compound	functional	remark	result
gas-phase dissociation ZnPh → Zn + Ph	ωB97M-V//ωB97X-D3(BJ)	not checked against measurements	bond dissociation energy (BDE) at 0 K 1.03 eV
CH3C(CH)NCCH3* → CH3C(CH)N* + CH3C* on Si-terminated CoSi2(111)	rev-vdW-DF2	-	N-C separation at the saddle point for the dissociating bond 2.27 Å; rigid-slab imaginary frequency at the first-order saddle point, given as a positive number 194 cm⁻¹; q_Bader(ads) at the TS -2.21 e; ZPVE correction to the forward barrier height -0.07 eV